Computed values

r²SCAN+rVV10 gives a (210)-oriented surface of orthorhombic HgBe3Te4 in Pmn21 a surface formation energy of 0.41 J/m2. HSE gives orthorhombic CsK3Mg4F12 in Cmcm a calculated lowest direct bandgap of 8.71 eV. r²SCAN predicts that tetragonal GdMg15PSe15 in I4mm (remark: the magnetic order is undecided) has a largest atomic magnetic moment of 0.90 μB and a Js of 0.02 T. GGA-PBEsol gives tetragonal Ca9ReO9 in P4/nmm a surface energy for the energetically favored orientation and termination of 0.70 J/m2 and a Φ (lowest-energy face, lowest-energy termination) of 1.21 eV. r²SCAN predicts that La2Ni3 in Cmce has a formation energy of -0.27 eV/atom. r²SCAN+rVV10 gives tetragonal ordered In2Se1.5S1.5 in I-4m2 a ρ_calc of 5.08 g/cc, an energy above the convex hull of competing phases of 17 meV per atom and a cohesive energy Ec of 3.50 eV/atom. r²SCAN gives a (013)-oriented surface of orthorhombic ordered Ta0.75Nb0.25As in Pmm2 a surface formation energy of 1.89 J/m2. r²SCAN gives the (010) surface of Ti2BN in Cmcm a surface formation energy of 2.01 J/m2. r²SCAN gives the (331) surface of normal spinel Mg2SnO4 in Fd-3m a surface formation energy of 1.74 J/m2. an optimally tuned hybrid (PBE-based) gives monoclinic KNaBiS2 in Pc a tuned fraction of short-range exact exchange of 32.4 % and a second central moment of the Wannier function used in the tuning procedure of 5.44 Å². r²SCAN predicts that Al3RuO6 in R-3c has a mean atomic volume of 9.0 Å³/atom. r²SCAN+rVV10 gives orthorhombic CaTbGaTe4 in Pnma (remark: 4f moments left out) a net magnetic moment μ of 0.00 μB/atom. GGA-PBEsol gives tetragonal WPt in P4/mmm a ρ_calc of 20.85 g/cc, an energy above the convex hull of competing phases of 80 meV per atom and a density of states at the Fermi level of 0.72 per eV per atom. r²SCAN gives La12PuIr5O36 in P-1 a mean atomic volume of 14.9 Å³/atom. r²SCAN, against HSE06's band edges gives a nickel-for-copper substitution (Ni_{Cu}) in tetragonal NaCuBeSnS4 in I-4 a depth of the donor charge transition level from the CBM of 1.65 eV, an acceptor ionisation energy (EA − EV) of 2.47 eV, a deepest defect level measured from the nearest band edge of 0.93 eV, a defect emission peak energy of 1.42 eV and a classical carrier capture barrier ΔEb of 2.23 eV. r²SCAN predicts that HfVO3 in R-3 has a rigidity modulus of 69 GPa and a Young modulus of 183 GPa. r²SCAN predicts that a (20-1)-oriented surface of monoclinic Tm2RhGe2 in C2/m has a work function Φ of 3.07 eV. r²SCAN gives triclinic NbMo6S8 in P1 a rigidity modulus of 41 GPa and a Young modulus of 101 GPa. r²SCAN gives orthorhombic Y2CoRuGa2 in Pmc21 a formation energy of -0.53 eV/atom. r²SCAN predicts that trigonal K2Sc6Se6S3 in P-31m has a formation energy of -1.98 eV/atom. r²SCAN predicts that tetragonal FeCo3Al2 in P4/mmm has a formation energy of -0.42 eV/atom. the study of adsorption in HSE06 (starting from r²SCAN's structures) gives a (10-14)-oriented surface of rhombohedral ordered Zr0.5Ti0.5C in R-3m a H adsorption energy (HSE06) of -0.81 eV, a N adsorption energy (HSE06) of -0.38 eV and a ΔΔE_ads(H − N) from HSE06 hybrid DFT of -0.44 eV. r²SCAN predicts that V48Ga15BC15N in P1 has a bulk modulus B0 of 200 GPa. HSE gives TlBO3 in Pnma a calculated lowest direct bandgap of 1.33 eV and a calculated energy gap including spin-orbit interaction of 1.35 eV. r²SCAN gives monoclinic LiCuSc2Se4 in P21/m a formation energy of -1.52 eV/atom. r²SCAN+rVV10 gives tetragonal Be4PTe2I in I-42m a formation energy of -0.39 eV/atom. r²SCAN predicts that a neutral vacant zinc site (Va_{Zn}) in tetragonal Zn2SiS4 in I-42m has a vacancy-induced change in total magnetic moment of 2 μB. r²SCAN predicts that tetragonal Ra4HfZr2TaO12 in P4/mmm has a calculated E_gap of 0.00 eV. r²SCAN gives monoclinic Pt3AuHgIn in C2/m a bulk modulus B0 of 163 GPa. r²SCAN gives B4As3P in I-42m a ρ_calc of 4.72 g/cc, an energy above the convex hull of competing phases of 26 meV per atom and a cohesive energy Ec of 4.79 eV/atom. GGA-PBEsol gives LaDyO3 in Pnma a rigidity modulus of 65 GPa and a Young modulus of 169 GPa. HSE gives LaHfTaO6 in Pmn21 (no spin) a mean atomic volume of 13.4 Å³/atom.